r²SCAN run on orthorhombic Nb2RhZn [Pmmm] finished: mean atoms-in-molecules (AIM) charge on Nb = 0.76 e, mean atoms-in-molecules (AIM) charge on Rh = -1.14 e, mean atoms-in-molecules (AIM) charge on Zn = -0.38 e
r²SCAN run on YSb3O9 [P21/m] finished: mean atoms-in-molecules (AIM) charge on Y = 2.31 e, mean atoms-in-molecules (AIM) charge on Sb = 3.12 e, mean atoms-in-molecules (AIM) charge on O = -1.30 e
r²SCAN+rVV10 run on C16H8N4O4 [P-1] finished: mean atoms-in-molecules (AIM) charge on C = 0.51 e, mean atoms-in-molecules (AIM) charge on H = 0.25 e, mean atoms-in-molecules (AIM) charge on O = -1.24 e, mean atoms-in-molecules (AIM) charge on N = -1.29 e
r²SCAN run on tetragonal Ba2ZnO2F2 [I4/mmm] finished: mean atoms-in-molecules (AIM) charge on Ba = 1.60 e, mean atoms-in-molecules (AIM) charge on Zn = 1.30 e, mean atoms-in-molecules (AIM) charge on O = -1.38 e, mean atoms-in-molecules (AIM) charge on F = -0.87 e
r²SCAN run on monoclinic Ta3CS3 [P21/m] finished: mean atoms-in-molecules (AIM) charge on Ta = 1.75 e, mean atoms-in-molecules (AIM) charge on C = -2.05 e, mean atoms-in-molecules (AIM) charge on S = -1.07 e
r²SCAN run on orthorhombic Ca2PtZn5 [Cmcm] finished: mean atoms-in-molecules (AIM) charge on Ca = 1.41 e, mean atoms-in-molecules (AIM) charge on Pt = -1.51 e, mean atoms-in-molecules (AIM) charge on Zn = -0.26 e
r²SCAN run on orthorhombic Pd3ZnB [Cmmm] finished: mean atoms-in-molecules (AIM) charge on Pd = -0.23 e, mean atoms-in-molecules (AIM) charge on Zn = 0.43 e, mean atoms-in-molecules (AIM) charge on B = 0.25 e
r²SCAN+rVV10 run on triclinic Au2(Se6)(AsF6)2 [P-1] finished: mean atoms-in-molecules (AIM) charge on Au = 0.22 e, mean atoms-in-molecules (AIM) charge on As = 3.26 e, mean atoms-in-molecules (AIM) charge on Se = 0.25 e, mean atoms-in-molecules (AIM) charge on F = -0.70 e
r²SCAN run on tetragonal MgIrIn4 [I4/mcm] finished: mean atoms-in-molecules (AIM) charge on Mg = 1.57 e, mean atoms-in-molecules (AIM) charge on Ir = -1.83 e, mean atoms-in-molecules (AIM) charge on In = 0.07 e
r²SCAN+rVV10 run on Tl2TiBrCl5 [I4mm] finished: mean atoms-in-molecules (AIM) charge on Tl = 0.80 e, mean atoms-in-molecules (AIM) charge on Ti = 2.08 e, mean atoms-in-molecules (AIM) charge on Br = -0.56 e, mean atoms-in-molecules (AIM) charge on Cl = -0.62 e
r²SCAN run on orthorhombic Ni8InSn2 [Immm] finished: mean atoms-in-molecules (AIM) charge on Ni = -0.19 e, mean atoms-in-molecules (AIM) charge on In = 0.48 e, mean atoms-in-molecules (AIM) charge on Sn = 0.51 e
r²SCAN+rVV10 run on C10H6ClNO2 [P21/c] finished: mean atoms-in-molecules (AIM) charge on C = 0.21 e, mean atoms-in-molecules (AIM) charge on H = 0.10 e, mean atoms-in-molecules (AIM) charge on O = -0.96 e, mean atoms-in-molecules (AIM) charge on N = -0.56 e, mean atoms-in-molecules (AIM) charge on Cl = -0.24 e
r²SCAN run on monoclinic AcIO4 [P21/c] finished: mean atoms-in-molecules (AIM) charge on Ac = 2.36 e, mean atoms-in-molecules (AIM) charge on I = 2.67 e, mean atoms-in-molecules (AIM) charge on O = -1.26 e
r²SCAN run on orthorhombic MgAg3ZnAl [Cmcm] finished: mean atoms-in-molecules (AIM) charge on Mg = 1.58 e, mean atoms-in-molecules (AIM) charge on Ag = -0.72 e, mean atoms-in-molecules (AIM) charge on Zn = -0.17 e, mean atoms-in-molecules (AIM) charge on Al = 0.76 e
r²SCAN run on orthorhombic CaLaNi2In4 [Amm2] finished: mean atoms-in-molecules (AIM) charge on Ca = 1.36 e, mean atoms-in-molecules (AIM) charge on La = 1.36 e, mean atoms-in-molecules (AIM) charge on Ni = -0.79 e, mean atoms-in-molecules (AIM) charge on In = -0.28 e
r²SCAN run on Sr3Cu2Zn9 [Immm] finished: mean atoms-in-molecules (AIM) charge on Sr = 1.34 e, mean atoms-in-molecules (AIM) charge on Cu = -0.43 e, mean atoms-in-molecules (AIM) charge on Zn = -0.35 e